## Pd3Au3Cu2 (1 0 0) [Immm, orthorhombic], 5.9 Å film
vdW-DF3-opt2 results
E_vac − E_F: 5.35 eV

## VPO5, sheet
r2SCAN+D3(BJ) results
calculated maximum gap around the Fermi energy: 1.981 eV
calculated E_gap (HOMO-LUMO): 1.981 eV

## MnAl (manganese aluminum) [Pm-3m, cubic], vanadium incorporated on the manganese sublattice, 1 in 16
BLYP results
electronic density of states near the Fermi level (within about 0.4 eV): 1.028 states/eV per atom
spin polarization ratio near the Fermi energy: -45.50 %
total spin moment per cell: 36 Bohr magnetons
largest local magnetic moment (spin contribution): 2.373 Bohr magnetons

## Mg14InSn [P4/mmm, tetragonal], silver incorporated on the magnesium sublattice (site 2 of 5), 1 in 28
DFT-HSE06 results
ΔE_sub: -0.34 eV